Calculated properties

Within DFT (r2SCAN), rhombohedral Cd3InGaO6 [R3m] (remark: doubtful: it includes the strain energy of another functional's geometry) is found to have an E_form of -1.4 eV per atom. Within DFT (PBE), Er2Fe12P7 [P-6] is found to have an E_form of -0.7 eV per atom. Within r2SCAN+rVV10, trigonal SnWSeTe3 [P3m1] (remark: doubtful: it includes the strain energy of another functional's geometry) is found to have an E_form of 0.0 eV per atom. orthorhombic MgB2C2 [Pnnm] was studied in DFT (PBE) (remark: doubtful: it includes the strain energy of another functional's geometry), where its E_form equals -0.2 eV per atom. CuFeOSe [P3m1] was studied in DFT (PBE) (remark: not the ground state), where its E_form equals -0.4 eV per atom. Within DFT (r2SCAN), Na3Sb [Pmm2] (remark: doubtful: it includes the strain energy of another functional's geometry) is found to have an E_form of -0.3 eV per atom. Measurements on Na3Sb (P63/mmc) find a formation enthalpy of -219.5 kJ/mol (298 K). Within DFT (PBEsol), trigonal HfSnSO [P3m1] is found to have an E_form of -1.5 eV per atom. trigonal ordered SnS0.6Se1.4 [P3m1] was studied in r2SCAN+D3(BJ), where its E_form equals -0.5 eV per atom. Within DFT (PBE), monoclinic ordered In0.25Ga0.25Al0.5As0.5Sb0.5 [C2] is found to have an E_form of -0.2 eV per atom. cubic ordered AlP0.5As0.5 [F-43m] was studied in DFT (PBEsol), where its E_form equals -0.5 eV per atom. rhombohedral In3Ge2 [R-3m] was studied in optB88-vdW, where its E_form equals 0.2 eV per atom. Within DFT (PBEsol), trigonal Ca3SiSe [P3m1] is found to have an E_form of -0.8 eV per atom. monoclinic SnGe5 [P21] was studied in WC (remark: doubtful: it includes the strain energy of another functional's geometry), where its E_form equals 0.1 eV per atom. cubic Sc4Al3Ru [Im-3m] was studied in PET-OMat-S (machine-learned potential), where its E_form equals -0.5 eV per atom. trigonal ordered InTe0.5Se0.25S0.25 [P3m1] was studied in SevenNet-0+D3(BJ) (machine-learned potential), where its E_form equals -0.4 eV per atom. Within DFT (PBE), Ni2HgSn [P-6m2] is found to have an E_form of 0.0 eV per atom. Within DFT (r2SCAN), rhombohedral AlTaCSi [R3m] is found to have an E_form of -0.2 eV per atom. Within MACE-MPA-0 (machine-learned potential), orthorhombic MnPC [Pmm2] is found to have an E_form of 0.3 eV per atom. Within SevenNet-0 (machine-learned potential), tetragonal ordered Sr0.5Ca0.5PbO3 [P4/mmm] is found to have an E_form of -1.6 eV per atom. Within TPSS, Cr2OTeI2 [Pmm2] (remark: doubtful: it includes the strain energy of another functional's geometry) is found to have an E_form of -0.4 eV per atom. KScRu2O6 [P4/mmm] was studied in DFT (PBEsol), where its E_form equals -1.6 eV per atom. hexagonal Li4InGe [P-6m2] was studied in revTPSS (remark: doubtful: it includes the strain energy of another functional's geometry), where its E_form equals -0.3 eV per atom. monoclinic TaW7 [P2/m] was studied in revTPSS (remark: doubtful: it includes the strain energy of another functional's geometry), where its E_form equals 0.0 eV per atom. orthorhombic Sc5Nb [Pmm2] was studied in DFT (PBEsol), where its E_form equals 0.1 eV per atom.